Simulation summary

The (110) surface of tetragonal RuB in I4<sub>1</sub>md (7.0 Å thin film) was studied in DFT (PBEsol), where its N(E) within ~0.2 eV of E<sub>F</sub> equals 0.791 states/eV per atom.